Computed values

## the reaction N2H4* → NH2NH* + H* on Rh(211) precovered with 1.7 (Cp) per nm², 1.78 nm² cell
harmonic transition-state theory on rev-vdW-DF2 results
remark: this method missed its lab check on clean surfaces' barriers; the search may have missed a lower arrangement of the layer
log10(k_1/s⁻¹), forward step, T = 200 °C: 8.4
log10(k_1/s⁻¹), forward step, T = 300 °C: 9.2
log10(k_1/s⁻¹), forward step, T = 400 °C: 9.8
log10(k_rev/s⁻¹) at 300 °C, per site at unit coverages: 3.4

## the reaction Ir(EtCp)(cod)* → Ir(cod)* + (EtCp)* on Ir(211) precovered with 7.7 NH per nm², 1.82 nm² cell, cod: 1,5-cyclooctadiene
harmonic transition-state theory on RPBE//rev-vdW-DF2 results
remark: an adsorbed state may be short-lived; the saddle has no imaginary mode on a rigid slab; DFT didn't follow the whole path; may be too fast, as any rise to the separated fragments isn't counted; the reactant is unbound in this method, so this means little
log10(k_1/s⁻¹), forward step, T = 200 °C: -6.4
log10(k_1/s⁻¹), forward step, T = 300 °C: -3.0
log10(k_1/s⁻¹), forward step, T = 400 °C: -0.6

## formation of N₂* and O* from N₂O* on the Ru(0001) slab with Cp preadsorbed at a surface density of 1.9 nm⁻², periodic surface cell of 1.59 square nanometres
harmonic transition-state theory on r2SCAN+rVV10//rev-vdW-DF2 results
remark: the same calculation in rev-vdW-DF2 missed its lab check on clean surfaces' barriers
log10(k_1/s⁻¹), forward step, T = 200 °C: 11.5
log10(k_1/s⁻¹), forward step, T = 300 °C: 11.8
log10(k_1/s⁻¹), forward step, T = 400 °C: 12.0
log10(k_rev/s⁻¹) at 300 °C, per site at unit coverages: -13.2
log₁₀ of the reaction probability per gas-surface collision at 300 °C, without blocking by the layer: 0.0